Simulation summary

1. Cd4S2SeTe (space group P3m1), P3m1 order with 10% unlike pairs: WC (remark: doubtful: it includes the strain energy of another functional's geometry) energy relative to the P3m1 ordering with 40% unlike pairs -2.796 meV per atom